Computed values

hexagonal NbB<sub>2</sub>
functional: PBEsol+DMFT
largest lasting moment of a d shell in the paramagnet: 0.032 μB
largest instantaneous moment of a d shell: 1.677 μB

ZrTa<sub>4</sub>C<sub>3</sub> (P6<sub>3</sub>/mmc)
functional: MACE-MPA-0 (machine-learned potential)
shear modulus (Hill average): 65.62 GPa
Young's modulus (Hill average): 180.7 GPa
elastic constant C11: 396.3 GPa
elastic constant C12: 225.6 GPa
elastic constant C13: 147.7 GPa
elastic constant C33: 373.1 GPa

LaScNi<sub>2</sub>Sn<sub>2</sub> (C2/m), point defect Va<sub>Ni</sub><sup>0</sup>, cell size N<sub>atoms</sub> = 24
functional: DFT (PBEsol)
density of states within about 0.4 eV of the Fermi level: 0.674 states/eV per atom

ScGeTaO<sub>6</sub> (P4<sub>2</sub>nm), point defect Ti<sub>Sc</sub>, 1/4 substitution
functional: r2SCAN+D3(BJ)
calculated widest gap near the Fermi level: 2.045 eV
calculated gap between filled and empty levels: 0.633 eV

Fe<sub>3</sub>PtPdNi<sub>3</sub> (P4mm), point defect Cu<sub>Pd</sub>, 1/4 substitution
functional: DFT (r2SCAN)
lattice constant a: 3.644 Å
lattice constant c: 7.393 Å
mean distance from the doped site to its 12 nearest neighbours: 2.569 Å
change in volume per atom: -1.011 %

Ag3AsS4 (Pmn21), (100) surface, 15.5 Å film
functional: r2SCAN+D3(BJ)-ATM
calculated band gap: 1.33 eV

Al<sub>6</sub>As<sub>5</sub>Sb (R3), point defect Va<sub>As</sub><sup>0</sup> (site 3 of 3), cell size N<sub>atoms</sub> = 48
functional: TPSSh
calculated widest gap near the Fermi level: 1.254 eV
net spin moment of the cell: 1 μB
largest spin moment on one atom: 0.099 μB

Nb5Si3 (P63/mcm), Gd substituting for Nb (8-fold site), 1 in 20
functional: MACE-MPA-0 (machine-learned potential)
substitution energy: 1.56 eV